NiMnF6 (R-3), element: Li
functional: r2SCAN+U
average Li intercalation voltage: 4.42 V
Li insertion capacity: 114 mAh/g

Zn2Mn7S9 (P3m1)
functional: r²SCAN
crystallographic density D_x: 3.54 g/cc
energy above the lowest-energy combination of other phases: 9 meV atom⁻¹
cohesive energy E_c: 3.98 eV atom⁻¹